{"compound": "SiO2/Al0.25Ga0.75N system (polar Al0.25Ga0.75N orientations)", "system": "Ga atom (bonded to 3 N at 1.90 to 1.96 Å and 1 F at 1.99 Å; bonded to the added F; 0.9 Å into the Al0.25Ga0.75N from the interface at the metal face (0001) of Al0.25Ga0.75N) at a Ga dangling bond (backed by three N) with added F (charge 0; 0.2 Å into the Al0.25Ga0.75N from the interface at the metal face (0001) of Al0.25Ga0.75N) in a stack", "method": "HSE", "remark": "one small model of the interface", "IAO atomic charge of gallium in the electronic ground state [e]": 1.02}
{"compound": "amorphous Al2O3 on amorphous InGaZn4O7", "system": "Ga atom (bonded to 4 O at 1.81 to 1.96 Å; 2.9 Å from the defect's centre; 0.1 Å into the amorphous InGaZn4O7 from the interface) at an O vacancy with added F (charge +1; 0.3 Å into the amorphous Al2O3 from the interface) in a stack", "method": "HSE", "remark": "one small model of the interface", "IAO atomic charge of gallium in the electronic ground state [e]": 1.16}
{"compound": "HfO2 on GaN(0001)", "system": "Ga atom (bonded to 3 N at 1.87 to 1.88 Å; 0.0 Å from the defect's centre; 1.2 Å into the GaN from the interface at the Ga face (0001) of GaN) at a Ga dangling bond (backed by three N) (charge +1; 1.2 Å into the GaN from the interface at the Ga face (0001) of GaN) in a stack", "method": "HSE", "remark": "one small model of the interface", "IAO atomic charge of gallium in the electronic ground state [e]": 0.96}